First-principles data

formula & space group & method & result & experiment \\
\hline
Fe9Co2Mn & P4/mmm, #123 & r²SCAN & ρ_calc 7.928 g/cm³; average nearest-neighbor distance 2.461 angstrom; a 4.038 angstrom; c-axis length 8.675 angstrom; ⟨dNN⟩ (Mn site, 8-fold coordination) 2.539 angstrom & - \\
CrTa4VB6 & P2/m, #10 & r²SCAN & ρ_calc 11.08 g/cm³; average nearest-neighbor distance 2.206 angstrom; a 5.493 angstrom; unit-cell parameter b 3.170 angstrom; c-axis length 7.672 angstrom; conventional unit-cell parameter β 90.01 ° & - \\
Sr2YScCu4Zn4 & C2/m & r²SCAN & ρ_calc 5.552 g/cm³; average nearest-neighbor distance 2.692 angstrom; a 16.74 angstrom; unit-cell parameter b 4.366 angstrom; c-axis length 7.563 angstrom; conventional unit-cell parameter β 116.8 ° & - \\
simple hexagonal elemental silicon & - & r²SCAN & ρ_calc 3.116 g/cm³; average nearest-neighbor distance 2.450 angstrom; a 2.656 angstrom; c-axis length 2.450 angstrom; ⟨dNN⟩ (Si site, 8-fold coordination) 2.605 angstrom & Si (Fd-3m): density 2.3 g/cm³ (298 K, rounded value) \\